Within r²SCAN, Cr₂C in I4/mcm (lattice fixed to that of Cr₂B) is found to have a reflectance (589 nm) of 64.41 %, a RI at 589 nm of 3.189, an extinction coefficient at 589 nm of 4.277, a RI at 193 nm of 2.159 and an extinction coefficient at 193 nm of 3.053.
Ca3GeO5 in P-43m (-1.5% biaxial strain in the (001) plane) was studied in HSE (remark: doubtful), where its hole conductivity effective mass (directional harmonic mean) equals 2.228 mₑ.
1T-NbS₂ (+1.2% [11̄00] uniaxial strain) was studied in GFN1-xTB (tight binding), where its cell volume per atom equals 15.4 A^3/atom.
Ti₅Ir₆Al in Immm was studied in GGA-PBEsol, where its bulk modulus equals 249 GPa.